First-principles data

Mo$_{3}$Al [Pm$\bar{3}$n], Ca diffusion via vacancies, substituting for Mo, as a complex with a vacant Mo site | r2SCAN | Bader charge of Ca (in the lowest state): 1.21 e | magnetic moment of Ca (in the lowest state): 0 μB | relaxation volume (in the lowest state): 5.1 Å³ | shortest Ca-Al distance (in the lowest state): 2.73 Å | shortest Ca-Mo distance (in the lowest state): 2.97 Å